Task: estimate the rev-vdW-DF2 result for La2Pt4ZnAg3 in C222, No. 21 ((100) in-plane biaxial strain of -2%).
Answer: D(E) averaged from about 0.2 eV below to about 0.2 eV above E_F 0.402 states/eV per atom

Task: estimate the HSE06+BSE result for 8H-SiC ((0001) biaxial strain, ε_∥ = +1%, ε_⊥ = 0).
Answer: n at 589 nm including e–h interaction 2.739
Experiment gives unstrained SiC (wurtzite, P63mc) a refractive index of 2.648 (at 589.5 nm).

Q: What does DFT-LDA give for K2CaMg2Te4 in C2/m, No. 12?
A: The average volume per atom is 32.1 Å³ per atom.

Task: estimate the r²SCAN result for Ag2CdGeSeTe3 in Cm (+2% uniaxial strain along [100]).
Answer: softest optical mode frequency at q = 0 (negative if unstable) 27.09 1/cm